DFT results

We ran r2SCAN+rVV10 on amorphous 39SnO2-35.2GeO2-13.8In2O3-11.9Ga2O3 (mol%) (remark: a learned potential made the glass; this method failed its lab check; its conductivities tend to be low) and found that its vibrational thermal conductivity at 600 K in the Allen–Feldman model is 0.830 W/m-K.

We ran r2SCAN+rVV10 on amorphous Ge8S83Se9 (remark: a learned potential made the glass; its conductivities tend to be high) and found that its κ_min (Cahill-Pohl, 300 K) is 0.31 W/m-K, its high-temperature amorphous limit of thermal conductivity (Cahill–Pohl) is 0.31 W/m-K, its longitudinal sound speed c_L is 2.48 km/s and its transverse sound velocity is 1.30 km/s.

We ran r2SCAN+rVV10 on a-C90H10 (ρ = 2.588 g/cm³) (remark: a learned potential made the glass) and found that its κ_min (Cahill-Pohl, 300 K) is 1.9 W/m-K, its high-temperature amorphous limit of thermal conductivity (Cahill–Pohl) is 4.4 W/m-K, its longitudinal sound speed c_L is 13.3 km/s and its transverse sound velocity is 7.77 km/s.

We ran r2SCAN+rVV10 on amorphous 56SnO2-23MgO-16ZnO-5WO3 (mol%) (remark: a learned potential made the glass) and found that its harmonic phonon specific heat at 500 K is 0.501 kJ/(kg K) and its harmonic phonon specific heat at 600 K is 0.517 kJ/(kg K).

We ran r²SCAN on W50Mo31Si19 metallic glass (remark: a learned potential made the glass) and found that its volumetric mass density is 13.575 g/cm^3, its mean coordination number (MCN) is 12.645, its mean nearest-neighbour bond distance is 2.834 angstrom and its formation energy per atom (E_form) is 0.172 eV/atom.

When amorphous 82.6HfO2-8.7Al2O3-8.7TiO2 (mol%) is calculated with r2SCAN+rVV10 (remark: a learned potential made the glass; this method failed its lab check; its conductivities tend to be low), the vibrational thermal conductivity at 100 K in the Allen–Feldman model is 0.390 W/m-K, the vibrational thermal conductivity at 150 K in the Allen–Feldman model is 0.553 W/m-K, the vibrational thermal conductivity at 200 K in the Allen–Feldman model is 0.681 W/m-K, the vibrational thermal conductivity at 250 K in the Allen–Feldman model is 0.776 W/m-K, the vibrational thermal conductivity at 400 K in the Allen–Feldman model is 0.933 W/m-K and the vibrational thermal conductivity at 500 K in the Allen–Feldman model is 0.983 W/m-K.

We ran r2SCAN+rVV10 on a-Ge40As17Se43 (remark: a learned potential made the glass; this method failed its lab check; its conductivities tend to be low) and found that its vibrational thermal conductivity at 600 K in the Allen–Feldman model is 0.191 W/m-K.

When a-Si37As33Se30 is calculated with r²SCAN (remark: a learned potential made the glass), the DC dielectric constant is 10.212.

When an arsenic atom occupying a tantalum site (AsTa) in a-Ta28.57O71.43 (mean over sites) is calculated with HSE06 (remark: this method missed its lab check; a learned potential made the glass; only 1 of 6 sites gave a value), the unrelaxed charge transition level from E_VBM, 0 → +1 in the 0 geometry is -0.27 eV and the vertical charge transition level below the CBM, charge 0 to +1 is 5.06 eV.

When amorphous 29.9Al2O3-40.3HfO2-23.4SiO2-6.5TiO2 (mol%) is calculated with r2SCAN with HSE06's shift (remark: a learned potential made the glass), the computed optical band gap E_g from the Tauc plot is 4.828 eV and the n(633 nm) is 1.793.

When amorphous 34.2Al2O3-65.8HfO2 (mol%) is calculated with r2SCAN+rVV10 (remark: a learned potential made the glass), the harmonic phonon specific heat at 500 K is 0.458 kJ/(kg K) and the harmonic phonon specific heat at 600 K is 0.477 kJ/(kg K).

We ran r2SCAN+rVV10 on a-Sb23Ge7S50Se20 (remark: a learned potential made the glass; this method failed its lab check; its conductivities tend to be low) and found that its diffuson thermal conductivity (Allen-Feldman) at 300 K is 0.154 W/m-K and its thermal diffusivity κ/(ρc) at 300 K is 0.114 mm²/s.